HSE predicts that GeMnSc in P4/nmm, tetragonal has a net magnetic moment of 1.24 μB per atom. rMGGAC gives rutile vanadium dioxide a net magnetic moment of 0.33 μB per atom. OFR2 gives Pb2CuWO6 in C2/m a net magnetic moment of 0.10 μB per atom. r²SCAN gives Ga₆MnNi₅ in Immm, orthorhombic (remark: not the ground state; doubtful: it relaxed to a cell whose proportions differ from the given one's by over 8%) a net magnetic moment of 0.30 μB per atom. r²SCAN predicts that Cr₅CuSe₈ in F4̄3m, cubic (+2.4% biaxial strain in the (001) plane, other dimensions held) has a net magnetic moment of 1.07 μB per atom. DFT-LDA predicts that Co₃FeNi₂ in Amm2, orthorhombic has a net magnetic moment of 1.33 μB per atom. GGA-PBEsol gives CoFe₄NiPt₆ in P4/mmm, tetragonal (at 6 GPa) a net magnetic moment of 1.30 μB per atom. HSE predicts that Cr₅NiTe₈ in P2/m, monoclinic (-1% biaxial strain in the (001) plane) (remark: doubtful) has a net magnetic moment of 1.01 μB per atom.